Q: What does RPBE on r²SCAN geometries give for vacancy-mediated nickel diffusion in tetragonal Nb4N3 (I4/mmm) (substituting for Nb, as a complex with a vacant Nb site) (remark: not checked against measurements; a lower path may be missing; activation energies built on it missed their lab check)?
A: The in-plane migration barrier, (001) plane is 3.28 eV, the Em (3D), upper bound is 3.28 eV and the maximum saddle-point energy of the dopant-moving jumps, with the lowest dopant–vacancy pair as zero is 0.68 eV.

Q: What does PBEsol on r²SCAN geometries give for vacancy-mediated zinc diffusion in hexagonal titanium diboride (P6/mmm) (substituting for Ti, as a complex with a vacant Ti site) (remark: not checked against measurements; an upper bound; activation energies built on it missed their lab check)?
A: The in-plane migration barrier, (001) plane is 5.24 eV, the Em (3D), upper bound is 8.84 eV and the maximum saddle-point energy of the dopant-moving jumps, with the lowest dopant–vacancy pair as zero is 0.66 eV.

Q: What does optB86b-vdW on r²SCAN geometries give for Hf migration by the vacancy mechanism in WC (P-6m2) (on W's site, paired with a vacancy of W) (remark: not checked against measurements; activation energies built on it missed their lab check)?
A: The in-plane migration barrier, (001) plane is 3.91 eV, the Em (3D), upper bound is 3.97 eV and the maximum saddle-point energy of the dopant-moving jumps, with the lowest dopant–vacancy pair as zero is 2.23 eV.

Q: What does RPBE on r²SCAN geometries give for vacancy-mediated rhodium diffusion in cubic cobalt disilicide (Fm-3m) (Rh substituting for Si together with an Si vacancy as the initial state, whose lowest-energy solute-vacancy complex places Rh on an Co site) (remark: not checked against measurements; an upper bound; a lower path may be missing; activation energies built on it missed their lab check)?
A: The barrier to long-range 3D migration is 1.92 eV and the maximum saddle-point energy of the dopant-moving jumps, with the lowest dopant–vacancy pair as zero is 1.55 eV.

Task: estimate the RPBE on r²SCAN geometries result for vacancy-mediated ruthenium diffusion in cubic AlOs (Pm-3m) (substituting for Al, as a complex with a vacant Al site) (remark: not checked against measurements; an upper bound; activation energies built on it missed their lab check).
Answer: barrier to long-range 3D migration 4.22 eV and maximum saddle-point energy of the dopant-moving jumps, with the lowest dopant–vacancy pair as zero 1.92 eV

Task: estimate the DFT (r2SCAN) result for vacancy-mediated yttrium diffusion in hexagonal AlTa2C (P63/mmc) (Y substituting for Al together with an Al vacancy as the initial state, whose lowest-energy solute-vacancy complex places Y on an Ta site) (remark: not checked against measurements; an upper bound; activation energies built on it missed their lab check).
Answer: in-plane migration barrier, (001) plane 1.27 eV and maximum saddle-point energy of the dopant-moving jumps, with the lowest dopant–vacancy pair as zero 1.07 eV

Task: estimate the DFT-PBEsol result for diffusion of the interstitial C in bulk B20 CoSi (remark: the same calculation in r2SCAN missed its lab check).
Answer: migration barrier Em 0.47 eV

Q: What does DFT-PBEsol give for interstitial germanium (Ge_i) diffusion in fluorite calcium fluoride (path: the lowest for long-range travel, charge +2) (remark: depends on the cell's size; not checked against measurements)?
A: The diffusion barrier is 1.99 eV, the pressure derivative of the migration barrier, dE_m/dP is 16.9 Å3, the strain derivative of the migration barrier for biaxial strain in the (001) plane (tensile positive), minimum over orientations is -159 meV/%, the maximum ∂Em/∂ε_biax over orientations, (001) plane, tensile strain positive is -96 meV/%, the lowest (signed) strain coefficient of the migration energy among orientations, under uniaxial tension along [110] is -107 meV/% and the largest (most positive) strain coefficient of the migration energy among orientations, under uniaxial tension along [110] is 58 meV/%.

Task: estimate the PBEsol on r²SCAN geometries result for vacancy-mediated zinc diffusion in trigonal Al3Ni2 (P-3m1) (substituting for Ni, as a complex with a vacant Ni site) (remark: not checked against measurements; an upper bound; activation energies built on it missed their lab check).
Answer: in-plane migration barrier, (001) plane 2.84 eV, Em (3D), upper bound 2.88 eV and maximum saddle-point energy of the dopant-moving jumps, with the lowest dopant–vacancy pair as zero 1.51 eV

Task: estimate the hybrid DFT (HSE06) result for interstitial manganese (Mn_i) diffusion in cubic boron arsenide (path: the lowest for long-range travel, charge 0) (remark: not checked against measurements).
Answer: diffusion barrier 1.82 eV, pressure derivative of the migration barrier, dE_m/dP 4.9 Å3, strain derivative of the migration barrier for biaxial strain in the (001) plane (tensile positive), minimum over orientations -92 meV/%, maximum ∂Em/∂ε_biax over orientations, (001) plane, tensile strain positive -31 meV/%, lowest (signed) strain coefficient of the migration energy among orientations, under uniaxial tension along [110] -118 meV/% and largest (most positive) strain coefficient of the migration energy among orientations, under uniaxial tension along [110] 38 meV/%

Task: estimate the RPBE result for diffusion of the pair of substitutional Ag and a vacancy on Ni sites along the Σ5 (310)[001] symmetric tilt grain boundary in CsCl-type NiAl (remark: not checked against measurements; a path might leave an antisite behind; a lower path may exist).
Answer: Em along [1-30] 3.63 eV, lowest activation energy for migration along the boundary minus that in the bulk -0.43 eV and migration barrier in the easiest direction minus the bulk's, plus the segregation energy -1.87 eV

Q: What does optB86b-vdW on r²SCAN geometries give for interstitial lithium (Li_i) diffusion in cubic tungsten (Pm-3n) (remark: not checked against measurements; activation energies built on it missed their lab check)?
A: The barrier to long-range 3D migration is 0.27 eV.

Task: estimate the DFT-PBEsol result for diffusion of aluminum-site tin via aluminum vacancies in zinc-blende aluminum arsenide (path: the lowest for long-range travel, charge -2) (remark: not checked against measurements).
Answer: diffusion barrier 1.72 eV

Task: estimate the DFT (r2SCAN) result for vacancy-mediated sodium diffusion in trigonal ditungsten carbide (P-31m) (substituting for W, as a complex with a vacant W site) (remark: not checked against measurements; activation energies built on it missed their lab check).
Answer: barrier to long-range 3D migration 3.58 eV and maximum saddle-point energy of the dopant-moving jumps, with the lowest dopant–vacancy pair as zero 3.43 eV

Task: estimate the DFT-PBEsol result for diffusion of the pair of substitutional Zr and a vacancy on Al sites in bulk CsCl-type IrAl (remark: not checked against measurements).
Answer: migration barrier Em 3.28 eV

Q: What does hybrid DFT (HSE06) give for interstitial nickel (Ni_i) diffusion in cubic indium phosphide (F-43m) (path: the lowest for long-range travel, charge 0)?
A: The diffusion barrier is 0.79 eV.